| crystal | case | functional | remark | result |
|---|---|---|---|---|
| aqueous cleavage of the Si-C bond of Si(OH)F2-CH2SiH3 (a cluster model of SiC or SiCO) by OH⁻ with N(CH3)4⁺ | 3 further explicit waters, etchant at 1 mol/L, its parts already together, associative path | ωB97M-V/SMD//B3LYP-D4 | this method missed its lab check | ΔG(separated reactants → reactant complex) at 25 °C -35.0 kJ mol⁻¹; G_rel of the 1st TS (Si–O formation with 2-fold H transfer, 25 °C, separated reactants as reference) 23.5 kJ mol⁻¹; Gibbs free energy change for forming the intermediate adduct from the separated reactants at 25 °C -42.0 kJ mol⁻¹; Gibbs energy at 25 °C of the second transition state, where the Si–C bond is cleaved and hydrogen is transferred, referenced to infinitely separated reactants 84.9 kJ mol⁻¹; ΔG of the product complex vs. separated reactants (25 °C) -138.4 kJ mol⁻¹ |
| free-standing (111) slab of polar orthorhombic (Pca21) ZrO₂ with 2 cation layers | polar axis c, with 4 × (O replaced by 2 F) on each face per 46 Å² cell, faces named by its polarization as cut | r2SCAN+rVV10 | not checked against measurements; the film left that phase as it relaxed, and what it became depends on the search; the phase may yet survive in DFT | average bond length of 4-fold coordinated O at the positive polar surface 2.25 Å; average Bader charge of O_4c on the P+ surface -1.34 e |